Computed values

At the r²SCAN level, Y on Si's site in NbSi2 (P6222) shows a partial charge on yttrium from Bader analysis of 1.35 e, a magnetic moment on the Y atom of 0 Bohr magnetons, a relaxation volume of 16.4 Å3, a minimum Y-Si distance of 2.74 Å and a minimum Y-Nb distance of 2.80 Å.
According to r²SCAN, yttrium diffusion by exchange with a vacancy in ScAl (Pm-3m) (Sc-site substitutional–vacancy pair, vacancy also on the Sc site) has a Q_Bader(Y), lowest-energy state of 1.26 e, a local magnetic moment on Y in the most stable configuration of 0 Bohr magnetons, a ground-state relaxation volume of -2.7 Å3, a minimum Y-Al distance in the ground state of 2.99 Å and a minimum Y-Sc distance in the ground state of 3.33 Å.